Calculated properties

EuPt4In in F-43m by r2SCAN -> unscreened plasma energy of free electrons 3.51 eV, lowest plasmon 12.57 eV, sunlight absorbed by an opaque piece 41 %, daylight through a 10 nm film 17 %, mean interband ε2 from 800 to 2500 nm 42
Ag$_{2}$GeTe$_{4}$ in I-42m by r2SCAN+rVV10 -> unscreened plasma energy of free electrons 2.76 eV, least unscreened plasma energy over polarisations 2.67 eV, lowest plasmon 14.73 eV, sunlight absorbed by an opaque piece 58 %, daylight through a 10 nm film 64 %, width of hyperbolic range 0.00 eV
ZrNiPdGa in F-43m by r2SCAN -> unscreened plasma energy of free electrons 4.27 eV, lowest plasmon 14.51 eV, sunlight absorbed by an opaque piece 47 %, daylight through a 10 nm film 29 %, mean interband ε2 from 800 to 2500 nm 30
V$_{3}$C$_{2}$ in P2$_{1}$/m by r2SCAN -> unscreened plasma energy of free electrons 3.43 eV, least unscreened plasma energy over polarisations 2.94 eV, lowest plasmon 12.43 eV, sunlight absorbed by an opaque piece 42 %, daylight through a 10 nm film 21 %, width of hyperbolic range 0.00 eV